DFT results

## aqueous [WO2(C2H3O2)2(OH)2]²⁻, distorted octahedral, singlet, ligand bound by 2 carboxyl O; ligand, in any protonation state: acetate
B3LYP-D4/C-PCM with no outer waters results
min. W–O bond length (ligand carboxyl O): 2.233 Å
maximum bond length d(W–O) to the ligand's carboxyl oxygen: 2.278 Å
length of the terminal W–oxo bond: 1.754 Å
d_min(W–OH): 1.933 Å
max. tungsten–hydroxide bond length r(W–OH): 1.971 Å

## [WO2(C3H3O4)2(H2O)] dissolved in water, distorted octahedral, singlet, ligand bound by 3 carboxyl O, protonated at carboxyl O ×2; ligand, in any protonation state: malonate
B3LYP-D4/C-PCM with no outer waters results
min. W–O bond length (ligand carboxyl O): 1.962 Å
maximum bond length d(W–O) to the ligand's carboxyl oxygen: 2.247 Å
length of the terminal W–oxo bond: 1.727 Å
length of the W–O(aqua) bond: 2.317 Å

## [WO2(C3H3O4)(OH)(H2O)] dissolved in water, distorted octahedral, singlet, ligand bound by 2 carboxyl O, protonated at carboxyl O; ligand, in any protonation state: malonate
B3LYP-D4/C-PCM with no outer waters results
min. W–O bond length (ligand carboxyl O): 2.017 Å
maximum bond length d(W–O) to the ligand's carboxyl oxygen: 2.305 Å
length of the terminal W–oxo bond: 1.731 Å
W–OH bond length: 1.911 Å
length of the W–O(aqua) bond: 2.322 Å